low-density a-InGaZnO$_4$ (ρ = 5.24 g/cm³), Zn atom (bonded to 4 O; 3.59 Å from the defect) at an O vacancy (charge +2; the missing O was bonded to 1 In, 1 Ga and 1 Zn; nearest metals Zn at 2.2 Å, Ga at 3.0 Å, Zn at 3.4 Å, In at 3.4 Å and Zn at 3.4 Å)
functional: r2SCAN
remark: not checked against measurements; a learned potential made the glass; the structure isn't a minimum in HSE06; includes a lasting rearrangement of the glass; without the cell's charged background, about 0.2 eV higher per unit of positive charge; with the core hole its sign may differ
ΔE$_B$(Zn 1s, initial state) with respect to the pristine-film Zn average: 0.00 eV
defect-induced initial-state shift in the Zn 1s binding energy of the same atom: -0.24 eV

amorphous mixed oxide of indium, gallium and zinc in the atomic proportions 1:3:2, Zn atom (bonded to 4 O; 2.52 Å from the defect) at interstitial H (charge -1; as H on metal; nearest metals Ga at 1.5 Å, Zn at 2.5 Å, In at 2.5 Å, Ga at 3.0 Å and Zn at 3.4 Å)
functional: r2SCAN
remark: not checked against measurements; a learned potential made the glass; usually not the lowest form at this charge; without the cell's charged background, about 0.2 eV higher per unit of positive charge; with the core hole its sign may differ
ΔE$_B$(Zn 1s, initial state) with respect to the pristine-film Zn average: -0.21 eV
defect-induced initial-state shift in the Zn 1s binding energy of the same atom: -0.04 eV

amorphous mixed oxide of indium, gallium and zinc in the atomic proportions 1:1:4, Zn atom (bonded to 4 O; 3.69 Å from the defect) at an O vacancy holding one H (charge -1; as H on metal; the missing O was bonded to 4 Zn; nearest metals Zn at 1.1 Å, Zn at 1.6 Å, Zn at 2.2 Å, Zn at 3.2 Å and Zn at 3.3 Å)
functional: r2SCAN
remark: not checked against measurements; a learned potential made the glass; metals trap two of the electrons, and in HSE06 such forms are almost never as stable as charge +1; includes a lasting rearrangement of the glass; without the cell's charged background, about 0.2 eV higher per unit of positive charge; with the core hole its sign may differ
ΔE$_B$(Zn 1s, initial state) with respect to the pristine-film Zn average: 0.05 eV
defect-induced initial-state shift in the Zn 1s binding energy of the same atom: -0.07 eV

amorphous In-Zn mixed oxide with a molar In-to-Zn ratio of 1:3, Zn atom (bonded to 4 O; 3.84 Å from the defect) at an O vacancy (charge 0; the missing O was bonded to 2 In and 2 Zn; nearest metals Zn at 1.5 Å, In at 1.9 Å, In at 2.4 Å, Zn at 2.6 Å and Zn at 3.0 Å)
functional: r2SCAN
remark: not checked against measurements; a learned potential made the glass; it may ionize in a larger cell; includes a lasting rearrangement of the glass; with the core hole its sign may differ
ΔE$_B$(Zn 1s, initial state) with respect to the pristine-film Zn average: -0.05 eV
defect-induced initial-state shift in the Zn 1s binding energy of the same atom: -0.10 eV

amorphous mixed oxide of indium, gallium and zinc in the atomic proportions 2:1:3, Zn atom (bonded to 3 O and 1 H; to 4 O without the defect; 1.74 Å from the defect) at an O vacancy holding two H (charge 0; as two H on metals; the missing O was bonded to 1 In, 1 Ga and 2 Zn; nearest metals Ga at 1.9 Å, Zn at 2.1 Å, Zn at 2.1 Å, In at 2.4 Å and Zn at 3.3 Å)
functional: r2SCAN
remark: not checked against measurements; a learned potential made the glass; with the core hole its sign may differ
ΔE$_B$(Zn 1s, initial state) with respect to the pristine-film Zn average: 0.33 eV
defect-induced initial-state shift in the Zn 1s binding energy of the same atom: 0.35 eV

amorphous mixed oxide of indium, gallium and zinc in the atomic proportions 3:1:2, Zn atom (bonded to 5 O; to 6 O without the defect; 2.54 Å from the defect) at an O vacancy (charge +2; the missing O was bonded to 1 In and 3 Zn; nearest metals Zn at 2.2 Å, In at 2.3 Å, Zn at 2.5 Å, Zn at 2.5 Å and Zn at 3.4 Å)
functional: r2SCAN
remark: not checked against measurements; a learned potential made the glass; without the cell's charged background, about 0.2 eV higher per unit of positive charge; with the core hole its sign may differ
ΔE$_B$(Zn 1s, initial state) with respect to the pristine-film Zn average: 0.08 eV
defect-induced initial-state shift in the Zn 1s binding energy of the same atom: 0.42 eV

amorphous mixed oxide of indium, gallium and zinc in the atomic proportions 4:2:3, Zn atom (bonded to 4 O; 2.47 Å from the defect) at interstitial H (charge -1; as a hydroxyl; nearest metals Zn at 2.5 Å, Zn at 2.5 Å, In at 2.6 Å, In at 2.9 Å and In at 3.0 Å)
functional: r2SCAN
remark: not checked against measurements; a learned potential made the glass; it may ionize in a larger cell; metals trap two of the electrons, and in HSE06 such forms are almost never as stable as charge +1; without the cell's charged background, about 0.2 eV higher per unit of positive charge; with the core hole its sign may differ
ΔE$_B$(Zn 1s, initial state) with respect to the pristine-film Zn average: 0.16 eV
defect-induced initial-state shift in the Zn 1s binding energy of the same atom: 0.40 eV

amorphous mixed oxide of indium, gallium and zinc in the atomic proportions 2:2:1, Zn atom (bonded to 4 O; 2.73 Å from the defect) at interstitial H (charge +1; as a hydroxyl; nearest metals Zn at 2.5 Å, Zn at 2.7 Å, Ga at 2.8 Å, In at 2.8 Å and In at 2.9 Å)
functional: r2SCAN
remark: not checked against measurements; a learned potential made the glass; without the cell's charged background, about 0.2 eV higher per unit of positive charge; with the core hole its sign may differ
ΔE$_B$(Zn 1s, initial state) with respect to the pristine-film Zn average: -0.33 eV
defect-induced initial-state shift in the Zn 1s binding energy of the same atom: 0.19 eV

amorphous In-Zn mixed oxide with a molar In-to-Zn ratio of 1:5, Zn atom (bonded to 5 O; 3.44 Å from the defect) at interstitial H (charge -1; as H on metal; nearest metals Zn at 1.7 Å, Zn at 1.9 Å, In at 2.5 Å, Zn at 2.6 Å and Zn at 2.7 Å)
functional: r2SCAN
remark: not checked against measurements; a learned potential made the glass; usually not the lowest form at this charge; without the cell's charged background, about 0.2 eV higher per unit of positive charge; with the core hole its sign may differ
ΔE$_B$(Zn 1s, initial state) with respect to the pristine-film Zn average: -0.63 eV
defect-induced initial-state shift in the Zn 1s binding energy of the same atom: -0.13 eV

amorphous mixed oxide of indium, gallium and zinc in the atomic proportions 1:3:6, Zn atom (bonded to 3 O; to 4 O without the defect; 2.12 Å from the defect) at an O vacancy (charge 0; the missing O was bonded to 2 Ga and 2 Zn; nearest metals Ga at 1.4 Å, Ga at 1.6 Å, Zn at 2.1 Å, Zn at 2.5 Å and Zn at 3.3 Å)
functional: r2SCAN
remark: not checked against measurements; a learned potential made the glass; with the core hole its sign may differ
ΔE$_B$(Zn 1s, initial state) with respect to the pristine-film Zn average: 0.28 eV
defect-induced initial-state shift in the Zn 1s binding energy of the same atom: 0.60 eV

amorphous In-Ga-Zn oxide (In:Ga:Zn = 1:1:2), Zn atom (bonded to 4 O; 3.40 Å from the defect) at an O vacancy (charge +2; the missing O was bonded to 2 In and 1 Ga; nearest metals In at 2.2 Å, Ga at 2.5 Å, In at 2.5 Å, Zn at 3.4 Å and In at 3.9 Å)
functional: r2SCAN
remark: not checked against measurements; a learned potential made the glass; includes a lasting rearrangement of the glass; without the cell's charged background, about 0.2 eV higher per unit of positive charge; with the core hole its sign may differ
ΔE$_B$(Zn 1s, initial state) with respect to the pristine-film Zn average: -0.10 eV
defect-induced initial-state shift in the Zn 1s binding energy of the same atom: 0.00 eV

amorphous In-Zn mixed oxide with a molar In-to-Zn ratio of 1:1, Zn atom (bonded to 4 O; 3.90 Å from the defect) at an O vacancy (charge +2; the missing O was bonded to 3 In; nearest metals In at 1.9 Å, In at 2.1 Å, In at 2.6 Å, Zn at 2.9 Å and Zn at 3.3 Å)
functional: r2SCAN
remark: not checked against measurements; a learned potential made the glass; without the cell's charged background, about 0.2 eV higher per unit of positive charge; with the core hole its sign may differ
ΔE$_B$(Zn 1s, initial state) with respect to the pristine-film Zn average: 0.13 eV
defect-induced initial-state shift in the Zn 1s binding energy of the same atom: 0.20 eV